First-principles data

We ran HSE06 with spin–orbit coupling on the Ga0.8125Al0.1875N/In0.0625Al0.375Ga0.5625N heterojunction grown on Ga0.8125Al0.1875N(10−10) and found that its electron barrier from the first layer into the second is 0.0150 eV, its calculated first layer's gap is 3.62 eV and its calculated second layer's gap is 3.68 eV.

We ran r2SCAN+rVV10 with HSE06 band edges on cubic Si (111) covered by rhombohedral RbSmO₂ (10-11), lattice match 2 (remark: 4f levels left out) and found that its valence offset (film less substrate) is -3.31 eV and its conduction offset (film less substrate) is 0.461 eV.

We ran r2SCAN on Mg4TiN4 (P-1) and found that its net magnetic moment is 0.00 μB per atom.

When D03 Fe₃Si (111) deposited on monoclinic Lu₂SiO₅ (10-1) is calculated with r2SCAN+rVV10 with HSE06 band edges (remark: this method failed a lab check: a barrier's change between two metals on one substrate), the electron barrier is 2.38 eV and the hole barrier is 4.13 eV.

When a film of a-Nb₀.₇Hf₀.₃O₂.₃₅ on 4H-SiC is calculated with r2SCAN (remark: a learned potential made the glass), the insulator density is 4.47 g/cm³ and the insulator's optical permittivity is 3.60.

We ran r2SCAN+rVV10 with HSE06 band edges on body-centered cubic Mo (111) deposited on trigonal CaMg₂Sb₂ (0001) (remark: this method failed a lab check: a barrier's change between two metals on one substrate) and found that its electron barrier is 0.185 eV and its hole barrier is 0.989 eV.

We ran r2SCAN+rVV10 on cubic TiPtGe (110) covered by face-centered cubic Al (111), lattice match 2 and found that its shortest distance across is 2.54 Å and its interface dipole is 0.0627 eV.

When I4/mmm Ca2ZnN2(001) on Fm-3m MgS(100), fit 2 is calculated with r2SCAN+rVV10 with HSE06 band edges, the valence offset (film less substrate) is 2.14 eV and the conduction offset (film less substrate) is -0.101 eV.

We ran r2SCAN+rVV10 on Pnma Sb2Se3(100) on I-42d ZnSnAs2(110) and found that its work of separation is 0.498 J/m², its shortest distance across is 2.42 Å and its interface dipole is -0.314 eV.

When an In (101) coating on orthorhombic perovskite-type LaScO₃ (100) is calculated with r2SCAN+rVV10, the spacing is 2.29 Å.

When P63/mmc Hf(0001) on P-4m2 HgCdTe2(001) [zincblende (100)] is calculated with r2SCAN+rVV10, the shortest distance across is 2.76 Å and the interface dipole is 0.419 eV.

When a Pd (001) coating on X1 oxyorthosilicate-type La₂SiO₅ (100) is calculated with r2SCAN+rVV10 (remark: this method failed a lab check: a work of adhesion's change between two substrates), the work of separation is 1.20 J/m², the work of adhesion (at most twice the metal's surface energy) is 1.20 J/m² and the contact angle is 115 degrees.

We ran r2SCAN+rVV10 on Ag(001) on SiO2(110) (rutile structure) (remark: this method failed a lab check: a work of adhesion's change between two substrates) and found that its work of separation is 0.820 J/m², its work of adhesion (at most twice the metal's surface energy) is 0.816 J/m² and its contact angle is 112 degrees. Measurements on Ag on SiO2 find a work of adhesion of 0.174 J/m² (1373 K, liquid metal, in He-5%H2, sessile drop).

When monoclinic Y₂GeO₅ (20-1) covered by body-centered cubic Nb (110) is calculated with r2SCAN+rVV10 (remark: this method failed a lab check: work of separation), the work of separation is 1.92 J/m².

When CdI2-type PdTe₂ (0001) deposited on B3 BeTe (110) is calculated with r2SCAN+rVV10 with HSE06 band edges (remark: this method failed a lab check: a barrier's change between two metals on one substrate), the electron barrier is 1.74 eV and the hole barrier is 0.642 eV.

When zircon-type ZrSiO₄ (110) covered by hexagonal WN (10-10) is calculated with r2SCAN+rVV10, the shortest distance across is 1.83 Å and the interface dipole is 0.296 eV.

We ran r2SCAN+rVV10 with HSE06 band edges on cubic InAs (110) covered by cubic BaS (100) and found that its valence offset (film less substrate) is -0.795 eV and its conduction offset (film less substrate) is 1.98 eV.

We ran r2SCAN+rVV10 with HSE06 band edges on cubic Si (111) covered by rhombohedral RbLuO₂ (0001) and found that its valence offset (film less substrate) is -0.249 eV and its conduction offset (film less substrate) is 3.80 eV.

When MgTi₄N₅ (Immm) is calculated with r2SCAN, the net magnetic moment is 0.00 μB per atom.

We ran r2SCAN+rVV10 with HSE06 band edges on monoclinic V₂O₅ (001) covered by hexagonal NaO (0001) and found that its valence offset (film less substrate) is 1.65 eV and its conduction offset (film less substrate) is 2.79 eV.

When cubic GaAs (110) covered by cubic ScPtSb (110) is calculated with r2SCAN+rVV10, the work of separation is 1.21 J/m², the shortest distance across is 2.49 Å and the interface dipole is -0.367 eV.

We ran r2SCAN+rVV10 with HSE06 band edges on 1L-InSe/1L-ZrNI and found that its electron barrier from the lower sheet into the upper is 0.172 eV.

We ran r2SCAN+rVV10 on orthorhombic LaAsTe (001) covered by cubic KZnF₃ (100) and found that its work of separation is 1.27 J/m², its shortest distance across is 2.50 Å and its interface dipole is -0.940 eV.

We ran HSE06 with r2SCAN's spin-orbit shift on 1L-MgBr₂/1L-SnSe₂ and found that its calculated lower sheet's gap is 1.45 eV and its calculated upper sheet's gap is 5.90 eV.

We ran r2SCAN+rVV10 with HSE06 band edges on rhombohedral Al₄C₃ (0001) covered by trigonal BaZnO₂ (10-10) and found that its valence offset (film less substrate) is -1.62 eV and its conduction offset (film less substrate) is 0.217 eV.

We ran r2SCAN+rVV10 with HSE06 band edges on cubic BAs (111)B covered by orthorhombic SrZnO₂ (001) and found that its valence offset (film less substrate) is -3.46 eV and its conduction offset (film less substrate) is -1.36 eV.

When P63/mmc Zr2InN(0001) on F-43m InP(110) is calculated with r2SCAN+rVV10 with HSE06 band edges (remark: this method failed a lab check: a barrier's change between two metals on one substrate), the electron barrier is 0.0444 eV and the hole barrier is 1.34 eV.

We ran r2SCAN+rVV10 on tetragonal CuGaS₂ (101) covered by trigonal Nd₂O₂S (01-11) and found that its work of separation is 0.606 J/m², its shortest distance across is 1.94 Å and its interface dipole is -1.06 eV.

When P-3m1 Sc2C(01-11) on Pnma Ru4Si3(001) is calculated with r2SCAN+rVV10, the work of separation is 3.10 J/m², the shortest distance across is 1.98 Å and the contact potential is -1.41 eV.

When tetragonal Sr₃Ti₂O₇ (001) covered by cubic TiN (100), lattice match 2 is calculated with r2SCAN+rVV10 (remark: this method failed a lab check: work of separation), the work of separation is 0.854 J/m².

We ran r2SCAN+rVV10 with HSE06 band edges on trigonal Ag₂BaS₂ (0001) covered by orthorhombic GeSe (100) and found that its valence offset (film less substrate) is 0.452 eV and its conduction offset (film less substrate) is -0.203 eV.

We ran r2SCAN+rVV10 on orthorhombic HfSi₂ (001) covered by trigonal PtSe₂ (0001) and found that its work of separation is 0.771 J/m², its shortest distance across is 2.23 Å and its contact potential is 0.492 eV.